{"compound": "Ta3SI7", "space_group": "Cm", "method": "r2SCAN+rVV10", "density ρ [g/cm³]": 7.25, "ΔE vs. competing phases [meV per atom]": -10, "cohesion energy [eV per atom]": 4.14}
{"compound": "La2PtSi3", "space_group": "Imm2", "method": "r2SCAN", "density ρ [g/cm³]": 7.06, "ΔE vs. competing phases [meV per atom]": 56, "cohesion energy [eV per atom]": 5.64, "DOS(EF) [per eV per atom]": 0.38}
{"compound": "KGeBr3", "space_group": "Cmc2_1", "method": "r2SCAN+rVV10", "density ρ [g/cm³]": 3.88, "cohesion energy [eV per atom]": 3.03}
{"compound": "TiTaCo", "space_group": "Fddd", "method": "PBE", "density ρ [g/cm³]": 10.48, "cohesion energy [eV per atom]": 6.39, "DOS(EF) [per eV per atom]": 1.19}
{"compound": "LaAuGa", "space_group": "I4_1md", "method": "r2SCAN", "density ρ [g/cm³]": 9.11, "DOS(EF) [per eV per atom]": 0.859}
{"compound": "SrCaZn2", "space_group": "Pmmn", "method": "r2SCAN", "density ρ [g/cm³]": 3.72, "ΔE vs. competing phases [meV per atom]": 26, "cohesion energy [eV per atom]": 1.92, "DOS(EF) [per eV per atom]": 0.84}
{"compound": "Ca4MnO5", "space_group": "R-3m", "method": "r2SCAN+U", "density ρ [g/cm³]": 3.73}
{"compound": "RbY2H7", "space_group": "Cmmm", "method": "PBE", "density ρ [g/cm³]": 2.73, "ΔE vs. competing phases [meV per atom]": 146, "cohesion energy [eV per atom]": 2.88}
{"compound": "YNi2P2", "space_group": "I4/mmm", "method": "r2SCAN", "density ρ [g/cm³]": 6.40, "ΔE vs. competing phases [meV per atom]": -9, "cohesion energy [eV per atom]": 5.13, "DOS(EF) [per eV per atom]": 0.30}
{"compound": "Mn3OsH", "space_group": "P6_3/mmc", "method": "r2SCAN", "density ρ [g/cm³]": 10.41, "cohesion energy [eV per atom]": 4.05, "DOS(EF) [per eV per atom]": 0.44}
{"compound": "Fe3Co2Ir3", "space_group": "R-3m", "method": "r2SCAN", "density ρ [g/cm³]": 13.71, "ΔE vs. competing phases [meV per atom]": 59, "cohesion energy [eV per atom]": 5.71, "DOS(EF) [per eV per atom]": 0.58}
{"compound": "K2Sn(OH)6", "space_group": "R32", "method": "r2SCAN+rVV10", "density ρ [g/cm³]": 3.14, "ΔE vs. competing phases [meV per atom]": 43, "cohesion energy [eV per atom]": 3.88, "measured": "K2Sn(OH)6 (R-3): density = 3.2 g/cm³ (trigonal)"}
{"compound": "Li2MgO2", "space_group": "P-3m1", "method": "r2SCAN", "density ρ [g/cm³]": 2.77, "ΔE vs. competing phases [meV per atom]": 29, "cohesion energy [eV per atom]": 4.46}
{"compound": "USc2Ti2Pt5", "space_group": "Cmcm", "method": "r2SCAN", "density ρ [g/cm³]": 12.63, "ΔE vs. competing phases [meV per atom]": 29, "cohesion energy [eV per atom]": 6.21, "DOS(EF) [per eV per atom]": 0.87}
{"compound": "CaCu4As2", "space_group": "R-3m", "method": "r2SCAN+rVV10", "density ρ [g/cm³]": 6.74, "ΔE vs. competing phases [meV per atom]": 17, "cohesion energy [eV per atom]": 3.96, "DOS(EF) [per eV per atom]": 0.19}
{"compound": "PbCoF6", "space_group": "R-3", "method": "r2SCAN+U", "density ρ [g/cm³]": 5.67, "ΔE vs. competing phases [meV per atom]": 17}